Simulation summary

Q: What does HSE06 hybrid DFT give for the (10-10) face of CrPPd [P-62m, #189] (16.4-Å-thick slab)?
A: The calculated VBM–CBM gap is 0.00 eV.

Q: What does r2SCAN meta-GGA give for ZrNb2Al [P4/mmm]?
A: The density of states N(E) averaged over approximately E<sub>F</sub> ± 0.4 eV is 0.893 states/eV per atom.